DFT results

With r2SCAN+rVV10, we obtain for SiMe2Cl2 adsorbed on Si(111), with one H on each top Si atom (coverage 0.87 per nm², intact) a shortest nonbonded distance from adsorbate Cl to surface H of 3.11 Å.